DFT results

MnPt3Si [P4/nmm]
functional: DFT-PBE
calculated band gap: 0.00 eV

BaLu2MgO5 [Pnma]
functional: DFT-HSE06
calculated band gap: 5.08 eV